DFT results

Task: estimate the PBEsol ΔSCF on r2SCAN+rVV10 geometries result for a surface O atom (bonded to 2 Hf, and to Zr of the adsorbate; 0.1 Å below the adsorbate-free surface's top heavy atom; one of 2 alike) beside reacted ZrCp(NMe2)3 (turned into C11H24N3Zr (with H from the slab, on Hf and O)) on hydroxyl-covered monoclinic HfO2(001) with a bridging OH density of 7.6 × 10¹⁴ cm⁻² (surface concentration Γ = 0.95 nm⁻²) (remark: its lab check passed, but had no case like this; other products may be lower).
Answer: EB(O 1s) (adsorbate-free surface E_vac = 0, calibrated to one experimental line) 534.92 eV and O 1s binding energy shift relative to the substrate peak -0.48 eV

Q: What does HSE06 ΔSCF on r2SCAN+rVV10 geometries give for an O atom (in Cl2H2O2V; bonded to H and V; accepting an H bond from O; one of 2 alike) of the adsorbed product of the step O-VOCl2* + H2O → O-VCl2(OH)2* (earlier: VOCl3 binds at O-H and loses Cl as HCl) on α-cristobalite SiO2(101) with 4.9 Q³ silanols/nm² (surface concentration Γ = 0.61 nm⁻²) (remark: its lab check passed, but had no case like this; the product may have lower forms)?
A: The EB(O 1s) (adsorbate-free surface E_vac = 0, calibrated to one experimental line) is 537.51 eV and the O 1s binding energy shift relative to the substrate peak is -0.44 eV.

Task: estimate the PBEsol ΔSCF on r2SCAN+rVV10 geometries result for a surface O atom (bonded to 2 Ti, and to Si of the adsorbate; level with the adsorbate-free surface's top heavy atom; one of 2 alike) beside the adsorbed product of the step SiH3* → SiH2* + H* (earlier: SiH3(NiPr2) dissociates at its bond to NiPr2) on pristine anatase TiO2(101) (surface concentration Γ = 0.86 nm⁻²) (remark: its lab check passed, but had no case like this; the product may have lower forms).
Answer: EB(O 1s) (adsorbate-free surface E_vac = 0, calibrated to one experimental line) 536.51 eV and O 1s binding energy shift relative to the substrate peak 0.84 eV

Q: What does r2SCAN ΔSCF on r2SCAN+rVV10 geometries give for a surface O atom (bonded to 2 Al, and to Al of the adsorbate; accepting an H bond from O; level with the adsorbate-free surface's top heavy atom) beside the adsorbed product of the step O-AlMe2* → O-Al(CH2)* + CH4 (earlier: AlMe3 monomer binds at O-H and loses Me as CH4) on hydroxylated α-Al2O3 (0001) facet with bridge-bonded OH at a surface concentration of 15.3/nm² (surface concentration Γ = 0.73 nm⁻²) (remark: its lab check passed, but had no case like this; the product may have lower forms)?
A: The EB(O 1s) (adsorbate-free surface E_vac = 0, calibrated to one experimental line) is 533.73 eV, the O 1s binding energy shift relative to the substrate peak is -0.51 eV, the initial-state part of BE(O 1s) − BE(substrate O 1s) is -0.66 eV and the O 1s core-level shift from the substrate line (final-state part only) is 0.15 eV.